Simulation summary

r2SCAN meta-GGA gives orthorhombic Nb1 Pt1 Si1 (space group Pnma) a density of states within about 0.4 eV of the Fermi level of 0.527 states/eV per atom, a shear modulus (Hill average) of 92.20 GPa, a Young's modulus (Hill average) of 244.2 GPa, a Poisson's ratio (Hill average) of 0.324, a longitudinal speed of sound in a polycrystal of 5.547 km/s and a transverse speed of sound in a polycrystal of 2.830 km/s.

r2SCAN meta-GGA predicts that rhombohedral Pb3 Te4 Zn1 (space group R3m) has a calculated band gap of 0.8 eV.

CHGNet 0.3.0 (machine-learned potential) gives GaIn3As4 (space group P-3m1) (+4.5% shear strain between [1-100] and [0001]) (remark: without LO-TO splitting) a highest zone-center phonon frequency of 140 cm-1.

GGA-PBEsol predicts that tetragonal Lu2 Se1 Si1 (space group P4/mmm) has a formation energy of -1.2 eV/atom.

r2SCAN+SOC predicts that orthorhombic Ba2 Cu1 Ge6 Ni1 (space group Amm2) (2 GPa) has a volume of 20 Å³/atom.

MS1 gives NbMo2CrO6 (space group R3) a net magnetic moment of 0.3 μB/atom.

GGA-PBEsol predicts that orthorhombic Ag1 Mo1 Rh1 (space group Imm2) has a density of 11.42 g/cm³, a mean distance to the nearest neighbour of 2.702 Å, a lattice constant a of 2.764 Å, a lattice constant b of 3.877 Å, a lattice constant c of 8.320 Å and a mean distance from the Ag site to its 12 nearest neighbours of 2.770 Å.

r2SCAN meta-GGA predicts that tetragonal Ca1 Hf1 Sb1 (space group P4/nmm) has a phonon-limited resistivity at 300 K of 26 μΩ cm.

PET-OMat-S (machine-learned potential) predicts that MgAl2Te4 (space group I-4) has a volume of 33 Å³/atom.

r2SCAN+D3(BJ) predicts that hexagonal GaTe (space group P63/mmc) (-1.2% axial strain in the [1-100] direction) has a lattice constant a of 4.035 Å, a lattice constant c of 17.05 Å, a density of 5.414 g/cm³, a mean distance to the nearest neighbour of 2.538 Å, a shortest distance from Te to its first shell of neighbours of 2.653 Å and a longest distance from Te to its first shell of neighbours of 2.661 Å. When unstrained GaTe (hexagonal, layered, P63/mmc) is measured, a = 4.02, c = 16.71 Å. When unstrained GaTe (monoclinic, C2/m) is measured, the density is 5.44 g/cm³.

BLYP gives tetragonal Br2 Cl4 K2 Mn1 (space group I4/mmm) a volume of 29 Å³/atom.

DFT-LDA gives Rb3SeO4H (space group P-43m) a hole mass (harmonic mean over directions) of 0.687 m_e, a shear modulus (Hill average) of 14.38 GPa, a Young's modulus (Hill average) of 37.48 GPa, an elastic constant C11 of 46.61 GPa and an elastic constant C12 of 24.28 GPa.

DFT-LDA predicts that half-Heusler HfPtGe (under uniaxial strain of +3.6% in the [001] direction, other dimensions fixed) (remark: without LO-TO splitting) has a highest zone-center phonon frequency of 177 cm-1.

DFT-LDA predicts that tetragonal As1 Cu1 Ga2 S2 (space group I-4m2) has a volume of 19 Å³/atom.

rev-vdW-DF2 gives rhombohedral Br6 Cu2 Te1 (space group R-3) (-2.4% axial strain in the [1-100] direction) a volume of 28 Å³/atom.

r2SCAN+D3(BJ) predicts that monoclinic Pt2 Se5 Te1 Ti1 (space group Cm) (1.5 GPa) has a longest distance from Te to its first shell of neighbours of 2.875 Å and a change in volume of -4.035 %.